Calculated properties

crystal & symmetry & case & theory & remark & result \\
\hline
HfZrO4 & Pc & Ti on Hf's site, an ordered alloy, in its lowest form at each charge & r²SCAN & not checked against measurements & lowest eigenvalue of the elastic dipole tensor in charge state 0 (positive for lattice expansion) -7.1 eV; intermediate eigenvalue of the elastic dipole tensor in charge state 0 (positive for lattice expansion) -5.4 eV; largest eigenvalue of the defect force-dipole tensor at charge 0 (positive when the defect expands the lattice) -3.0 eV \\
4H-carborundum & - & boron at the silicon position next to boron at the silicon position (BSi–BSi), most stable geometry for each charge state & r²SCAN & the pair may not be bound; not checked against measurements & lowest of the three principal elastic dipole components, charge -2, Fermi level pinned to the VBM (positive = lattice dilation) -20.2 eV; intermediate principal value of the force dipole tensor (elastic dipole, positive for dilation of the crystal) in the -2 charge state, E$_F$ at the valence band top -19.7 eV; most positive principal value of the elastic dipole tensor for charge state -2, Fermi level pinned at the VBM (positive for an expansive defect) -11.0 eV \\
alpha-aluminum(III) oxide & R-3c, rhombohedral & aluminum interstitial (Al$_{i}$), most stable geometry for each charge state & HSE & not checked against measurements & lowest of the three principal elastic dipole components, charge +1, Fermi level pinned to the VBM (positive = lattice dilation) 29.2 eV; intermediate principal value of the force dipole tensor (elastic dipole, positive for dilation of the crystal) in the +1 charge state, E$_F$ at the valence band top 29.2 eV; most positive principal value of the elastic dipole tensor for charge state +1, Fermi level pinned at the VBM (positive for an expansive defect) 44.2 eV \\
InGaZnO4 & P2/m & interstitial F next to interstitial H, with its cations ordered, in its lowest form at each charge & r²SCAN & not checked against measurements & lowest eigenvalue of the elastic dipole tensor in charge state 0 (positive for lattice expansion) 8.7 eV; intermediate eigenvalue of the elastic dipole tensor in charge state 0 (positive for lattice expansion) 16.9 eV; largest eigenvalue of the defect force-dipole tensor at charge 0 (positive when the defect expands the lattice) 18.5 eV \\
hafnium(IV) oxide & Pca2$_1$, orthorhombic & interstitial hydrogen atom next to an interstitial hydrogen atom (H$_{i}$–H$_{i}$), most stable geometry for each charge state & r²SCAN & the pair may not be bound; not checked against measurements & lowest of the three principal elastic dipole components, charge +2, Fermi level pinned to the VBM (positive = lattice dilation) -1.2 eV; intermediate principal value of the force dipole tensor (elastic dipole, positive for dilation of the crystal) in the +2 charge state, E$_F$ at the valence band top 5.4 eV; most positive principal value of the elastic dipole tensor for charge state +2, Fermi level pinned at the VBM (positive for an expansive defect) 11.0 eV \\
θ-TaN & P-6m2 & Ga on Ta's site & r²SCAN & not checked against measurements & algebraically smallest eigenvalue of P$_{ij}$, the elastic dipole tensor (positive if the crystal expands) -1.0 eV; middle principal value of the elastic dipole tensor P$_{ij}$ (positive = expands the crystal) -1.0 eV; largest eigenvalue of the defect force-dipole tensor (positive when the defect expands the lattice) 4.7 eV \\
wurtzite zinc monoxide & - & fluorine at the oxygen position next to a missing zinc atom (FO–VZn), most stable geometry for each charge state & r²SCAN & not checked against measurements & lowest of the three principal elastic dipole components, charge -1, Fermi level pinned to the VBM (positive = lattice dilation) 1.1 eV; intermediate principal value of the force dipole tensor (elastic dipole, positive for dilation of the crystal) in the -1 charge state, E$_F$ at the valence band top 1.5 eV; most positive principal value of the elastic dipole tensor for charge state -1, Fermi level pinned at the VBM (positive for an expansive defect) 2.5 eV \\
diamond cubic elemental silicon & Fd-3m, cubic & substitutional nitrogen impurity next to a single vacancy (NSi–VSi), ground-state configuration along the migration path & GGA-PBEsol & the same calculation in r2SCAN missed its lab check & lowest of the three principal elastic dipole components, charge -1, Fermi level pinned to the VBM (positive = lattice dilation) -28.4 eV; intermediate principal value of the force dipole tensor (elastic dipole, positive for dilation of the crystal) in the -1 charge state, E$_F$ at the valence band top -28.4 eV; most positive principal value of the elastic dipole tensor for charge state -1, Fermi level pinned at the VBM (positive for an expansive defect) -7.7 eV \\
2H-aluminium nitride & - & interstitial oxygen atom (O$_{i}$), most stable geometry for each charge state & r²SCAN & the same atoms are lower as another defect; not checked against measurements & lowest of the three principal elastic dipole components, charge +1, Fermi level pinned to the VBM (positive = lattice dilation) 8.2 eV; intermediate principal value of the force dipole tensor (elastic dipole, positive for dilation of the crystal) in the +1 charge state, E$_F$ at the valence band top 12.1 eV; most positive principal value of the elastic dipole tensor for charge state +1, Fermi level pinned at the VBM (positive for an expansive defect) 21.4 eV \\
fluorite-type cobalt disilicide & - & zirconium at the cobalt position next to a missing cobalt atom (ZrCo–VCo), ground-state configuration along the migration path & GGA-PBEsol & a rival form or path lies close; not checked against measurements & algebraically smallest eigenvalue of P$_{ij}$, the elastic dipole tensor (positive if the crystal expands) 2.2 eV; middle principal value of the elastic dipole tensor P$_{ij}$ (positive = expands the crystal) 19.3 eV; largest eigenvalue of the defect force-dipole tensor (positive when the defect expands the lattice) 20.5 eV \\
β-gallium sesquioxide & C2/m, monoclinic & chromium at the gallium position (CrGa), most stable geometry for each charge state & r²SCAN & the supercell may bias an open shell's anisotropy; not checked against measurements & lowest of the three principal elastic dipole components, charge +1, Fermi level pinned to the VBM (positive = lattice dilation) -3.0 eV; intermediate principal value of the force dipole tensor (elastic dipole, positive for dilation of the crystal) in the +1 charge state, E$_F$ at the valence band top -2.0 eV; most positive principal value of the elastic dipole tensor for charge state +1, Fermi level pinned at the VBM (positive for an expansive defect) -1.3 eV \\
hexagonal La2O3 & P-3m1 & interstitial Ru, in the lowest form on its migration path & GGA-PBEsol & the supercell may bias an open shell's anisotropy; not checked against measurements & lowest of the three principal elastic dipole components, charge +1, Fermi level pinned to the VBM (positive = lattice dilation) -0.7 eV; intermediate principal value of the force dipole tensor (elastic dipole, positive for dilation of the crystal) in the +1 charge state, E$_F$ at the valence band top 5.8 eV; most positive principal value of the elastic dipole tensor for charge state +1, Fermi level pinned at the VBM (positive for an expansive defect) 11.4 eV \\
zirconium(IV) silicate & I4$_1$/amd, tetragonal & interstitial hydrogen atom next to an interstitial hydrogen atom (H$_{i}$–H$_{i}$), most stable geometry for each charge state & DD-r²SCAN & the pair may not be bound; not checked against measurements & lowest of the three principal elastic dipole components, charge -2, Fermi level pinned to the VBM (positive = lattice dilation) 4.3 eV; intermediate principal value of the force dipole tensor (elastic dipole, positive for dilation of the crystal) in the -2 charge state, E$_F$ at the valence band top 11.0 eV; most positive principal value of the elastic dipole tensor for charge state -2, Fermi level pinned at the VBM (positive for an expansive defect) 15.0 eV \\
hcp cobalt metal & - & substitutional copper impurity (CuCo) & RPBE & this method missed its lab check & algebraically smallest eigenvalue of P$_{ij}$, the elastic dipole tensor (positive if the crystal expands) 1.3 eV; middle principal value of the elastic dipole tensor P$_{ij}$ (positive = expands the crystal) 1.3 eV; largest eigenvalue of the defect force-dipole tensor (positive when the defect expands the lattice) 1.5 eV \\
bixbyite diindium trioxide & Ia-3, cubic & carbon at the oxygen position next to a missing oxygen atom (CO–VO), ground-state configuration along the migration path & r²SCAN & depends on the cell's size; a rival form or path lies close; not checked against measurements & lowest eigenvalue of the elastic dipole tensor in charge state 0 (positive for lattice expansion) 5.9 eV; intermediate eigenvalue of the elastic dipole tensor in charge state 0 (positive for lattice expansion) 9.8 eV; largest eigenvalue of the defect force-dipole tensor at charge 0 (positive when the defect expands the lattice) 11.6 eV \\
baddeleyite (zirconium(IV) oxide) & - & iridium at the zirconium position (IrZr), most stable geometry for each charge state & HSE & the supercell may bias an open shell's anisotropy; not checked against measurements & lowest eigenvalue of the elastic dipole tensor in charge state 0 (positive for lattice expansion) -9.9 eV; intermediate eigenvalue of the elastic dipole tensor in charge state 0 (positive for lattice expansion) -1.9 eV; largest eigenvalue of the defect force-dipole tensor at charge 0 (positive when the defect expands the lattice) 1.8 eV \\
cassiterite (tin(IV) oxide) & - & silicon at the tin position next to a missing tin atom (SiSn–VSn), ground-state configuration along the migration path & r²SCAN & a rival form or path lies close; not checked against measurements & lowest of the three principal elastic dipole components, charge -4, Fermi level pinned to the VBM (positive = lattice dilation) -5.3 eV; intermediate principal value of the force dipole tensor (elastic dipole, positive for dilation of the crystal) in the -4 charge state, E$_F$ at the valence band top -4.3 eV; most positive principal value of the elastic dipole tensor for charge state -4, Fermi level pinned at the VBM (positive for an expansive defect) -4.1 eV \\
alpha-quartz SiO2 & P3221 & P on O's site, in its lowest form at each charge & HSE & the spin is unsure; the supercell may bias an open shell's anisotropy; not checked against measurements & lowest of the three principal elastic dipole components, charge +1, Fermi level pinned to the VBM (positive = lattice dilation) -1.8 eV; intermediate principal value of the force dipole tensor (elastic dipole, positive for dilation of the crystal) in the +1 charge state, E$_F$ at the valence band top 2.9 eV; most positive principal value of the elastic dipole tensor for charge state +1, Fermi level pinned at the VBM (positive for an expansive defect) 11.8 eV \\
wurtzite gallium mononitride & - & potassium at the gallium position (KGa), most stable geometry for each charge state & r²SCAN & the spin is unsure; not checked against measurements & lowest eigenvalue of the elastic dipole tensor in charge state 0 (positive for lattice expansion) 16.7 eV; intermediate eigenvalue of the elastic dipole tensor in charge state 0 (positive for lattice expansion) 18.8 eV; largest eigenvalue of the defect force-dipole tensor at charge 0 (positive when the defect expands the lattice) 18.8 eV \\
rocksalt magnesium monoxide & - & hafnium at the magnesium position (HfMg), most stable geometry for each charge state & DD-r²SCAN & the supercell may bias an open shell's anisotropy; not checked against measurements & lowest of the three principal elastic dipole components, charge +1, Fermi level pinned to the VBM (positive = lattice dilation) 7.7 eV; intermediate principal value of the force dipole tensor (elastic dipole, positive for dilation of the crystal) in the +1 charge state, E$_F$ at the valence band top 10.9 eV; most positive principal value of the elastic dipole tensor for charge state +1, Fermi level pinned at the VBM (positive for an expansive defect) 10.9 eV \\
theta-copper dialuminide & - & silver at the aluminum position (AgAl) & RPBE & not checked against measurements & algebraically smallest eigenvalue of P$_{ij}$, the elastic dipole tensor (positive if the crystal expands) -0.5 eV; middle principal value of the elastic dipole tensor P$_{ij}$ (positive = expands the crystal) 1.5 eV; largest eigenvalue of the defect force-dipole tensor (positive when the defect expands the lattice) 3.3 eV \\
anatase titanium(IV) oxide & I4$_1$/amd, tetragonal & magnesium at the titanium position next to a missing oxygen atom (MgTi–VO), most stable geometry for each charge state & DD-r²SCAN & not checked against measurements & lowest eigenvalue of the elastic dipole tensor in charge state 0 (positive for lattice expansion) 3.0 eV; intermediate eigenvalue of the elastic dipole tensor in charge state 0 (positive for lattice expansion) 5.5 eV; largest eigenvalue of the defect force-dipole tensor at charge 0 (positive when the defect expands the lattice) 9.5 eV \\
MnP-type nickel monosilicide & - & arsenic at the silicon position next to a missing silicon atom (AsSi–VSi), ground-state configuration along the migration path & GGA-PBEsol & not checked against measurements & algebraically smallest eigenvalue of P$_{ij}$, the elastic dipole tensor (positive if the crystal expands) -5.0 eV; middle principal value of the elastic dipole tensor P$_{ij}$ (positive = expands the crystal) -3.5 eV; largest eigenvalue of the defect force-dipole tensor (positive when the defect expands the lattice) 1.0 eV \\
β-trisilicon tetranitride & - & phosphorus at the silicon position next to an interstitial oxygen atom (P$_{Si}$–O$_{i}$), most stable geometry for each charge state & r²SCAN & the pair may not be bound; not checked against measurements & lowest of the three principal elastic dipole components, charge +1, Fermi level pinned to the VBM (positive = lattice dilation) -1.9 eV; intermediate principal value of the force dipole tensor (elastic dipole, positive for dilation of the crystal) in the +1 charge state, E$_F$ at the valence band top 2.0 eV; most positive principal value of the elastic dipole tensor for charge state +1, Fermi level pinned at the VBM (positive for an expansive defect) 16.3 eV \\